Simulation summary

We ran PBE0-D3(BJ) on the gas-phase reaction Ag(hfac)(PH3) → Ag(hfac) + PH3 (hfac: hexafluoroacetylacetonato) and found that its length of the Ag-P bond to the dissociating ligand before dissociation is 2.308 Å, its total WMBO to the leaving ligand is 0.51, its reciprocal of the compliance constant of the bond that breaks is 124 N/m, its sum of Bader atomic charges over the leaving ligand in the reactant is 0.25 e and its De (frozen fragment geometries) is 141 kJ/mol.